- Cr₂Ir₂C (R-3m, #166): DFT (r2SCAN) shear modulus 189 GPa, Young's modulus 466 GPa